Task: estimate the HSE06 result for Mg3OSe2 (space group Immm).
Answer: calculated smallest direct gap 2.214 eV and median energy of the optical transitions 7.484 eV

Q: What does HLE17 give for ordered K1.5Na0.5AuAs (space group Pm) (at 8 GPa)?
A: The calculated smallest direct gap is 1.641 eV.